Simulation summary

## ordered Ta0.5Nb0.5Sb [Pc]
SCAN results
calculated band gap: 0.00 eV

## ordered Ge0.25Si0.75 [Cm], biaxial ε_∥ = -1%, (001) plane
HSE06@PBE results
calculated band gap: 0.99 eV